Ba2CaWO6 in Fm-3m, (110) surface, 8.9 Å film
functional: DFT-PBEsol
E_vac − E_CBM: 2.83 eV

HfZrN2 in P-6m2, (11-20) surface, 4.7 Å film
functional: DFT-r2SCAN
surface energy γ: 2.64 J m-2